First-principles data

compound, symmetry, case, method, hole mass (harmonic mean over directions) [m_e]
Hf3TiO8, R-3m, at 15 GPa, r2SCAN+rVV10, 0.735
rhombohedral Pb3SeO6, R-3, on the lattice of Ba3SeO6, PBEsol, 0.929